Simulation summary

According to HSE06, an interstitial Mo atom in alpha-germanium selenide [Pnma, No. 62] (remark: this charge state isn't settled) has a distance from the Mo atom to its nearest neighbour, Se (charge +3) of 2.54 Å, a distance from the Mo atom to its nearest neighbour, Ge (charge +1) of 2.50 Å, a distance from the Mo atom to its nearest neighbour, Ge (charge 0) of 2.54 Å, a distance from the Mo atom to its nearest neighbour, Ge (charge -3) of 2.51 Å and a distance from the Mo atom to its nearest neighbour, Ge (charge -4) of 2.50 Å. According to r²SCAN+rVV10, a Mo atom occupying an As lattice site in arsenic triselenide [C2/m, No. 12] (on the 4i site with 6 Se neighbours at a mean 2.68 Å) (remark: this charge state isn't settled) has a distance from the Mo atom to its nearest neighbour, Se (charge +3) of 2.35 Å, a displacement of the Mo atom from the lattice site (charge +3) of 0.04 Å, a distance from the Mo atom to its nearest neighbour, Se (charge +1) of 2.55 Å, a displacement of the Mo atom from the lattice site (charge +1) of 0.14 Å, a distance from the Mo atom to its nearest neighbour, Se (charge 0) of 2.58 Å and a displacement of the Mo atom from the lattice site (charge 0) of 0.16 Å. According to r²SCAN+rVV10, an interstitial Mo atom in GeAsSe [Pnna, No. 52] (remark: this charge state isn't settled) has a distance from the Mo atom to its nearest neighbour, Se (charge +4) of 2.43 Å, a distance from the Mo atom to its nearest neighbour, Ge (charge +2) of 2.57 Å, a distance from the Mo atom to its nearest neighbour, Ge (charge +1) of 2.43 Å, a distance from the Mo atom to its nearest neighbour, Ge (charge 0) of 2.48 Å, a distance from the Mo atom to its nearest neighbour, Ge (charge -1) of 2.46 Å and a distance from the Mo atom to its nearest neighbour, Ge (charge -2) of 2.48 Å.